First-principles data

We ran PBEsol with a finer k-mesh on r²SCAN+rVV10 geometries on the HfN/AlN/HfN stack in short circuit ((0001)-oriented wurtzite film, N-terminated (111) electrodes) (tFE = 8 cation layers, HfN (rock salt) strained to the FE, abrupt interfaces, single domain) (remark: the same calculation in HSE06 missed its lab check) and found that its electron Schottky barrier height with polarization pointing away from the interface is 0.78 eV, its electron Schottky barrier height with polarization pointing toward the interface is 2.38 eV, its hole SBH at the interface on the tail side of the polarization vector is 3.48 eV and its hole barrier height for polarization directed toward the interface is 1.87 eV.

When ferroelectric t-KNbO3(001) (P4mm) between (001)-oriented rhodium plates with no voltage across them (17 cation planes thick, ending in KO, fcc Rh strained to fit the film, abrupt single-domain model) is calculated with PBEsol on r²SCAN+rVV10 geometries (remark: the same calculation in HSE06 missed its lab check; a band edge is near the Fermi level in r2SCAN+rVV10, so carriers may spill into the film), the electron Schottky barrier height with polarization pointing away from the interface is 0.59 eV, the electron Schottky barrier height with polarization pointing toward the interface is 0.03 eV, the hole SBH at the interface on the tail side of the polarization vector is 0.95 eV and the hole barrier height for polarization directed toward the interface is 1.51 eV.

When a wurtzite Al0.67Sc0.33N(0001) film sandwiched between two Al(111) electrodes under short-circuit boundary conditions (single-domain film of 8 cation layers, minority cations ordered in zigzag chains, sharp interfaces, fcc Al electrodes strained to the film lattice) is calculated with TASK on r²SCAN+rVV10 geometries (remark: the same calculation in HSE06 missed its lab check; an electrode reconstructed), the electron Schottky barrier height with polarization pointing away from the interface is 1.29 eV, the electron Schottky barrier height with polarization pointing toward the interface is 1.49 eV, the hole SBH at the interface on the tail side of the polarization vector is 2.71 eV and the hole barrier height for polarization directed toward the interface is 2.51 eV.

When a short-circuited RuAl/KNbO3/RuAl (001) heterostructure with Ru-terminated RuAl and with KNbO3 in the tetragonal P4mm phase (thickness 17 cation planes, terminated by KO, RuAl in the CsCl structure strained to match the ferroelectric, abrupt junctions, single-domain state) is calculated with PBEsol with a finer k-mesh on r²SCAN+rVV10 geometries (remark: the same calculation in HSE06 missed its lab check; the electrode is strained by up to 5.8%; sensitive to the k-mesh; carriers spilled into the film in r2SCAN+rVV10, so barriers and fields reflect a pinned band edge, not the interface), the electron Schottky barrier height with polarization pointing away from the interface is 0.06 eV, the electron Schottky barrier height with polarization pointing toward the interface is -0.20 eV, the hole SBH at the interface on the tail side of the polarization vector is 1.49 eV and the hole barrier height for polarization directed toward the interface is 1.75 eV.

When a polar Pca2_1 Hf0.5Zr0.5O2(001) slab between the (110) faces of two molybdenum electrodes shorted together (8 cation planes thick, ordered alloy, bcc Mo strained to fit the film, abrupt single-domain model, polarization counted from cubic fluorite, with 1/2 O removed for each outermost cation at its top interface, polarized away from the top interface) is calculated with HSE06 band edges on the r²SCAN+rVV10 line-up (remark: this method missed its lab check), the electron Schottky barrier height with polarization pointing away from the interface is 1.90 eV, the electron Schottky barrier height with polarization pointing toward the interface is 1.87 eV, the hole SBH at the interface on the tail side of the polarization vector is 3.87 eV and the hole barrier height for polarization directed toward the interface is 3.90 eV.

We ran self-consistent HSE06 on r²SCAN+rVV10 geometries on a wurtzite-phase Al0.67Sc0.33N (0001) layer between two grounded W-terminated WN (0001) contacts (8 cation layers, cation-ordered alloy with the minority species in zigzag chains, NiAs-structured WN strained into lattice match with the film, sharp-interface monodomain model) (remark: the same calculation in HSE06 missed its lab check; a hybrid is unreliable in the metal) and found that its electron Schottky barrier height with polarization pointing away from the interface is 0.99 eV, its electron Schottky barrier height with polarization pointing toward the interface is 1.99 eV, its hole SBH at the interface on the tail side of the polarization vector is 3.27 eV and its hole barrier height for polarization directed toward the interface is 2.27 eV.

When a shorted capacitor of polar (Pca21) Hf0.5Zr0.5O2 (111) between Ru(0001) electrodes (6 cation planes thick, ordered alloy, hcp Ru strained to fit the film, abrupt single-domain model, polarization counted from cubic fluorite, with Ta in place of all the outermost cations and 1/2 O added for each outermost cation at its top interface, polarized away from the top interface) is calculated with RPBE on r²SCAN+rVV10 geometries (remark: the same calculation in HSE06 missed its lab check), the electron Schottky barrier height with polarization pointing away from the interface is 1.06 eV, the electron Schottky barrier height with polarization pointing toward the interface is 1.85 eV, the hole SBH at the interface on the tail side of the polarization vector is 3.09 eV and the hole barrier height for polarization directed toward the interface is 2.29 eV.

We ran HSE06 band edges on the r²SCAN+rVV10 line-up on the IrO2/GaN/IrO2 stack in short circuit ((0001)-oriented wurtzite film, O-terminated (101) electrodes) (8-cation-layer single-domain film, rutile-type IrO2 coherently strained to it) (remark: this method missed its lab check; the electrode is strained by up to 5.6%; an interface reacted; in GaN, electron barriers came out too high and hole barriers too low) and found that its electron Schottky barrier height with polarization pointing away from the interface is 1.19 eV, its electron Schottky barrier height with polarization pointing toward the interface is 1.83 eV, its hole SBH at the interface on the tail side of the polarization vector is 2.07 eV and its hole barrier height for polarization directed toward the interface is 1.43 eV.

When a shorted capacitor of polar (Pca21) HfO2 (001) between W(110) electrodes (6 cation planes thick, bcc W strained to fit the film, abrupt single-domain model, polarization counted from cubic fluorite) is calculated with PBEsol with a finer k-mesh on r²SCAN+rVV10 geometries (remark: the same calculation in HSE06 missed its lab check; the film is so thin that its interfaces distort its middle), the electron Schottky barrier height with polarization pointing away from the interface is 1.64 eV, the electron Schottky barrier height with polarization pointing toward the interface is 1.88 eV, the hole SBH at the interface on the tail side of the polarization vector is 2.80 eV and the hole barrier height for polarization directed toward the interface is 2.55 eV.

We ran RPBE on r²SCAN+rVV10 geometries on a shorted capacitor of wurtzite AlN (0001) between Si-ended CoSi2(001) electrodes (8 cation planes thick, fluorite-type CoSi2 strained to fit the film, abrupt single-domain model) (remark: the same calculation in HSE06 missed its lab check; an electrode reconstructed) and found that its electron Schottky barrier height with polarization pointing away from the interface is 1.23 eV, its electron Schottky barrier height with polarization pointing toward the interface is 2.33 eV, its hole SBH at the interface on the tail side of the polarization vector is 3.14 eV and its hole barrier height for polarization directed toward the interface is 2.04 eV.

We ran LDA on r²SCAN+rVV10 geometries on a wurtzite Al0.67Sc0.33N(0001) film sandwiched between two Pt(001) electrodes under short-circuit boundary conditions (single-domain film of 8 cation layers, minority cations ordered in zigzag chains, sharp interfaces, fcc Pt electrodes strained to the film lattice) (remark: the same calculation in HSE06 missed its lab check; the electrode is strained by up to 5.8%) and found that its electron Schottky barrier height with polarization pointing away from the interface is 1.48 eV, its electron Schottky barrier height with polarization pointing toward the interface is 1.66 eV, its hole SBH at the interface on the tail side of the polarization vector is 1.17 eV and its hole barrier height for polarization directed toward the interface is 1.00 eV.

When a shorted capacitor of tetragonal (P4mm) PbTiO3 (001) between Rh-ended RhAl(001) electrodes (16 cation planes thick, ending in TiO2 below and PbO above, CsCl-type RhAl strained to fit the film, abrupt single-domain model, polarized away from the top interface) is calculated with PBEsol on r²SCAN+rVV10 geometries (remark: the same calculation in HSE06 missed its lab check; the electrode is strained by up to 7.8%; carriers spilled into the film in r2SCAN+rVV10, so barriers and fields reflect a pinned band edge, not the interface), the electron Schottky barrier height with polarization pointing away from the interface is 0.70 eV, the electron Schottky barrier height with polarization pointing toward the interface is -0.35 eV, the hole SBH at the interface on the tail side of the polarization vector is 0.95 eV and the hole barrier height for polarization directed toward the interface is 2.00 eV.

When a metal-ferroelectric-metal stack of (001)-oriented Pca2_1 Hf0.5Zr0.5O2 and Si-terminated CoSi2(001) at zero bias (8 cation planes thick, ordered alloy, fluorite-type CoSi2 strained to fit the film, abrupt single-domain model, polarization counted from cubic fluorite, with 1 O removed for each outermost cation at its top interface, polarized toward the top interface) is calculated with HSE06 band edges on the r²SCAN+rVV10 line-up (remark: this method missed its lab check; the electrode is strained by up to 5.1%), the electron Schottky barrier height with polarization pointing away from the interface is 1.73 eV, the electron Schottky barrier height with polarization pointing toward the interface is 0.83 eV, the hole SBH at the interface on the tail side of the polarization vector is 3.98 eV and the hole barrier height for polarization directed toward the interface is 4.89 eV.

When a shorted capacitor of wurtzite Al0.67Sc0.33N (0001) between Ti-ended TiN(111) electrodes (8 cation planes thick, ordered alloy with zigzag chains of the rarer cation, rock-salt TiN strained to fit the film, abrupt single-domain model, with 1 N added for each outermost cation at its top interface, polarized toward the top interface) is calculated with PBEsol with a finer k-mesh on r²SCAN+rVV10 geometries (remark: the same calculation in HSE06 missed its lab check; the electrode is strained by up to 5.6%), the electron Schottky barrier height with polarization pointing away from the interface is 0.48 eV, the electron Schottky barrier height with polarization pointing toward the interface is 1.75 eV, the hole SBH at the interface on the tail side of the polarization vector is 2.42 eV and the hole barrier height for polarization directed toward the interface is 1.14 eV.

We ran r²SCAN+rVV10 on ferroelectric t-BaTiO3(001) (P4mm) between (001)-oriented silver plates with no voltage across them (17 cation planes thick, ending in TiO2, fcc Ag strained to fit the film, abrupt single-domain model) (remark: the same calculation in HSE06 missed its lab check; sensitive to the k-mesh; sensitive to spin; carriers spilled into the film in r2SCAN+rVV10, so barriers and fields reflect a pinned band edge, not the interface) and found that its electron Schottky barrier height with polarization pointing away from the interface is -0.19 eV, its electron Schottky barrier height with polarization pointing toward the interface is -0.24 eV, its hole SBH at the interface on the tail side of the polarization vector is 2.38 eV and its hole barrier height for polarization directed toward the interface is 2.44 eV.

We ran r²SCAN+rVV10 on a polar Pca2_1 ZrO2(001) slab between the (0001) faces of two rhenium electrodes shorted together (film thickness: 8 cation planes, electrodes: hcp Re strained to the film, interfaces: abrupt, single domain, P reference: cubic fluorite) (remark: the same calculation in HSE06 missed its lab check; the electrode is strained by up to 6.0%) and found that its electron Schottky barrier height with polarization pointing away from the interface is 1.51 eV, its electron Schottky barrier height with polarization pointing toward the interface is 2.11 eV, its hole SBH at the interface on the tail side of the polarization vector is 2.93 eV and its hole barrier height for polarization directed toward the interface is 2.33 eV.

We ran PBEsol with a finer k-mesh on r²SCAN+rVV10 geometries on a tetragonal BaTiO3(001) film (space group P4mm) between two short-circuited RuO2-terminated SrRuO3(001) electrodes (17 cation planes thick, ending in BaO, cubic perovskite SrRuO3 strained to fit the film, abrupt single-domain model, with Pb in place of all the outermost cations at its top interface, polarized toward the top interface) (remark: the same calculation in HSE06 missed its lab check; sensitive to spin; a band edge may be pinned at the Fermi level) and found that its electron Schottky barrier height with polarization pointing away from the interface is 0.80 eV, its electron Schottky barrier height with polarization pointing toward the interface is 0.14 eV, its hole SBH at the interface on the tail side of the polarization vector is 1.01 eV and its hole barrier height for polarization directed toward the interface is 1.67 eV.

When the TiN/Ga0.67Sc0.33N/TiN stack in short circuit ((0001)-oriented wurtzite film, Ti-terminated (111) electrodes) (t = 8 cation layers, cation-ordered alloy (minority species in zigzag chains), TiN (B1) strained to lattice-match the film, monodomain state) is calculated with r²SCAN+rVV10 (remark: the same calculation in HSE06 missed its lab check; an interface reacted), the electron Schottky barrier height with polarization pointing away from the interface is 1.35 eV, the electron Schottky barrier height with polarization pointing toward the interface is 0.62 eV, the hole SBH at the interface on the tail side of the polarization vector is 2.09 eV and the hole barrier height for polarization directed toward the interface is 2.82 eV.

We ran TASK on r²SCAN+rVV10 geometries on a shorted capacitor of wurtzite Al0.67Sc0.33N (0001) between Al-ended RuAl(001) electrodes (8 cation planes thick, ordered alloy with zigzag chains of the rarer cation, CsCl-type RuAl strained to fit the film, abrupt single-domain model) (remark: the same calculation in HSE06 missed its lab check; the electrode is strained by up to 5.5%) and found that its electron Schottky barrier height with polarization pointing away from the interface is 1.07 eV, its electron Schottky barrier height with polarization pointing toward the interface is 1.12 eV, its hole SBH at the interface on the tail side of the polarization vector is 2.88 eV and its hole barrier height for polarization directed toward the interface is 2.83 eV.

We ran r²SCAN+rVV10 on ferroelectric t-PbTiO3(001) (P4mm) between (001)-oriented silver plates with no voltage across them (17 cation planes thick, ending in PbO, fcc Ag strained to fit the film, abrupt single-domain model) (remark: the same calculation in HSE06 missed its lab check; the electrode is strained by up to 5.0%; sensitive to the k-mesh; a band edge is near the Fermi level in r2SCAN+rVV10, so carriers may spill into the film) and found that its electron Schottky barrier height with polarization pointing away from the interface is 1.53 eV, its electron Schottky barrier height with polarization pointing toward the interface is 0.10 eV, its hole SBH at the interface on the tail side of the polarization vector is 0.44 eV and its hole barrier height for polarization directed toward the interface is 1.87 eV.

We ran TASK on r²SCAN+rVV10 geometries on a TiN(001)/P4mm-KNbO3(001)/TiN(001) capacitor under short-circuit boundary conditions (17 cation planes thick, ending in NbO2, rock-salt TiN strained to fit the film, abrupt single-domain model) (remark: the same calculation in HSE06 missed its lab check; the electrode is strained by up to 6.0%; sensitive to the k-mesh; carriers spilled into the film in r2SCAN+rVV10, so barriers and fields reflect a pinned band edge, not the interface) and found that its electron Schottky barrier height with polarization pointing away from the interface is -0.32 eV, its electron Schottky barrier height with polarization pointing toward the interface is -0.36 eV, its hole SBH at the interface on the tail side of the polarization vector is 2.76 eV and its hole barrier height for polarization directed toward the interface is 2.80 eV.

We ran RPBE on r²SCAN+rVV10 geometries on a wurtzite-phase GaN (0001) layer between two grounded Zr-terminated ZrB2 (0001) contacts (idealized single-domain stack with sharp interfaces, film of 8 cation planes, its in-plane lattice imposed on ZrB2 (AlB2 prototype)) (remark: the same calculation in HSE06 missed its lab check; carriers spilled into the film in r2SCAN+rVV10, so barriers and fields reflect a pinned band edge, not the interface; in GaN, electron barriers came out too high and hole barriers too low) and found that its electron Schottky barrier height with polarization pointing away from the interface is -1.00 eV, its electron Schottky barrier height with polarization pointing toward the interface is 0.44 eV, its hole SBH at the interface on the tail side of the polarization vector is 2.98 eV and its hole barrier height for polarization directed toward the interface is 1.54 eV.

When a tetragonal PbZr0.5Ti0.5O3(001) film (space group P4mm) between two short-circuited VO2-terminated SrVO3(001) electrodes (17 cation planes thick, ending in PbO, ordered alloy, cubic perovskite SrVO3 strained to fit the film, abrupt single-domain model) is calculated with PBEsol with a finer k-mesh on r²SCAN+rVV10 geometries (remark: the same calculation in HSE06 missed its lab check; sensitive to spin; a band edge is near the Fermi level in r2SCAN+rVV10, so carriers may spill into the film), the electron Schottky barrier height with polarization pointing away from the interface is 1.07 eV, the electron Schottky barrier height with polarization pointing toward the interface is -0.01 eV, the hole SBH at the interface on the tail side of the polarization vector is 1.33 eV and the hole barrier height for polarization directed toward the interface is 2.42 eV.

When a wurtzite Al0.67Sc0.33N(0001) film sandwiched between two Nb(110) electrodes under short-circuit boundary conditions (8-cation-plane alloy film, zigzag-chain minority-cation order, Nb (bcc) strained to match, abrupt contacts, single-domain state) is calculated with PBEsol on r²SCAN+rVV10 geometries (remark: the same calculation in HSE06 missed its lab check; the electrode is strained by up to 5.1%), the electron Schottky barrier height with polarization pointing away from the interface is 0.58 eV, the electron Schottky barrier height with polarization pointing toward the interface is 0.66 eV, the hole SBH at the interface on the tail side of the polarization vector is 2.24 eV and the hole barrier height for polarization directed toward the interface is 2.15 eV.

We ran PBEsol on r²SCAN+rVV10 geometries on a wurtzite AlN(0001) film sandwiched between two Pt(111) electrodes under short-circuit boundary conditions (8-cation-layer film, fcc Pt electrodes strained to the film's lattice, monodomain, sharp interfaces) (remark: the same calculation in HSE06 missed its lab check; an electrode reconstructed) and found that its electron Schottky barrier height with polarization pointing away from the interface is 2.98 eV, its electron Schottky barrier height with polarization pointing toward the interface is 2.95 eV, its hole SBH at the interface on the tail side of the polarization vector is 1.24 eV and its hole barrier height for polarization directed toward the interface is 1.27 eV.

We ran HSE06 band edges on the r²SCAN+rVV10 line-up on ferroelectric t-PbTiO3(001) (P4mm) between (001)-oriented platinum plates with no voltage across them (17 cation planes thick, ending in PbO, fcc Pt strained to fit the film, single domain, with Ba in place of all the outermost cations at its top interface, polarized away from the top interface) (remark: this method missed its lab check; an interface reacted) and found that its electron Schottky barrier height with polarization pointing away from the interface is 2.03 eV, its electron Schottky barrier height with polarization pointing toward the interface is 1.41 eV, its hole SBH at the interface on the tail side of the polarization vector is 0.90 eV and its hole barrier height for polarization directed toward the interface is 1.52 eV.

When a tetragonal PbTiO3(001) film (space group P4mm) between two short-circuited SrO-terminated SrRuO3(001) electrodes (25 cation-containing layers, TiO2 facing the electrodes, cubic SrRuO3 perovskite strained into registry with the film, atomically abrupt, monodomain) is calculated with spin-polarized r²SCAN+rVV10 on geometries relaxed without spin (remark: the same calculation in HSE06 missed its lab check; sensitive to spin; carriers spilled into the film in r2SCAN+rVV10, so barriers and fields reflect a pinned band edge, not the interface), the electron Schottky barrier height with polarization pointing away from the interface is 1.53 eV, the electron Schottky barrier height with polarization pointing toward the interface is -0.30 eV, the hole SBH at the interface on the tail side of the polarization vector is 0.43 eV and the hole barrier height for polarization directed toward the interface is 2.26 eV.

We ran PBEsol in Quantum ESPRESSO on r²SCAN+rVV10 geometries on the TiN/AlN/TiN stack in short circuit ((0001)-oriented wurtzite film, N-terminated (111) electrodes) (tFE = 8 cation layers, TiN (rock salt) strained to the FE, abrupt interfaces, single domain) (remark: the same calculation in HSE06 missed its lab check; an electrode reconstructed; sensitive to the k-mesh) and found that its electron Schottky barrier height with polarization pointing away from the interface is 2.35 eV, its electron Schottky barrier height with polarization pointing toward the interface is 2.72 eV, its hole SBH at the interface on the tail side of the polarization vector is 1.87 eV and its hole barrier height for polarization directed toward the interface is 1.50 eV.

We ran HSE06 band edges on the r²SCAN+rVV10 line-up on a polar Pca2_1 Hf0.5Zr0.5O2(001) slab between the (110) faces of two tungsten electrodes shorted together (8 cation planes thick, ordered alloy, bcc W strained to fit the film, abrupt single-domain model, polarization counted from cubic fluorite, with 1/2 O added and 1/2 H added for each outermost cation at its top interface, polarized toward the top interface) (remark: this method missed its lab check) and found that its electron Schottky barrier height with polarization pointing away from the interface is 1.97 eV, its electron Schottky barrier height with polarization pointing toward the interface is 2.05 eV, its hole SBH at the interface on the tail side of the polarization vector is 3.80 eV and its hole barrier height for polarization directed toward the interface is 3.72 eV.

We ran LDA on r²SCAN+rVV10 geometries on a wurtzite Al0.67Sc0.33N(0001) film sandwiched between two Ir(110) electrodes under short-circuit boundary conditions (single-domain film of 8 cation layers, minority cations ordered in zigzag chains, sharp interfaces, fcc Ir electrodes strained to the film lattice) (remark: the same calculation in HSE06 missed its lab check) and found that its electron Schottky barrier height with polarization pointing away from the interface is 1.45 eV, its electron Schottky barrier height with polarization pointing toward the interface is 0.87 eV, its hole SBH at the interface on the tail side of the polarization vector is 1.15 eV and its hole barrier height for polarization directed toward the interface is 1.73 eV.

We ran PBEsol with a finer k-mesh on r²SCAN+rVV10 geometries on a short-circuited NiAl/BaTiO3/NiAl (001) heterostructure with Ni-terminated NiAl and with BaTiO3 in the tetragonal P4mm phase (16 cation planes thick, ending in TiO2 below and BaO above, CsCl-type NiAl strained to fit the film, abrupt single-domain model, polarized toward the top interface) (remark: the same calculation in HSE06 missed its lab check; a band edge is near the Fermi level in r2SCAN+rVV10, so carriers may spill into the film) and found that its electron Schottky barrier height with polarization pointing away from the interface is 0.15 eV, its electron Schottky barrier height with polarization pointing toward the interface is 0.17 eV, its hole SBH at the interface on the tail side of the polarization vector is 1.67 eV and its hole barrier height for polarization directed toward the interface is 1.65 eV.

When a shorted capacitor of wurtzite Al0.67Sc0.33N (0001) between Co-ended CoAl(001) electrodes (8 cation planes thick, ordered alloy with zigzag chains of the rarer cation, CsCl-type CoAl strained to fit the film, abrupt single-domain model) is calculated with r²SCAN+rVV10 (remark: the same calculation in HSE06 missed its lab check; sensitive to spin), the electron Schottky barrier height with polarization pointing away from the interface is 1.64 eV, the electron Schottky barrier height with polarization pointing toward the interface is 0.40 eV, the hole SBH at the interface on the tail side of the polarization vector is 1.35 eV and the hole barrier height for polarization directed toward the interface is 2.59 eV.